Calculated properties

| Crystal | System | Theory | Remark | Result |
|---|---|---|---|---|
| gaseous ZrEtCl2 | name: dichloro(ethyl)zirconium | binary-encounter-Bethe (BEB) theory on G0W0 levels//ωB97X-D3(BJ) | not checked against measurements | ⟨σ_ion v⟩ for Maxwellian electrons at kT_e = 2 eV 8.7e-16 m³/s; ⟨σ_ion v⟩ for Maxwellian electrons at kT_e = 3 eV 5.4e-15 m³/s; ⟨σ_ion v⟩ for Maxwellian electrons at kT_e = 5 eV 3e-14 m³/s; ⟨σ_ion v⟩ for Maxwellian electrons at kT_e = 10 eV 1.4e-13 m³/s |
| dimerized Si(100) slab (2×1 reconstruction, one terminal H per dimer atom) | band of the C-C stretch of CH3 bonded to C (mixed with the rock of CH3 bonded to C; the 3rd highest in wavenumber of 3 such; 4 modes per cell) at the reacting site after the step Si-H* + Hf(NEt2)4 → Si-Hf(NEt2)3* + HNEt2, in-plane cell area of 1.2 nm² | DFT (PBEsol) | the product may have lower forms | harmonic freq. (intensity-weighted avg.) 888 1/cm |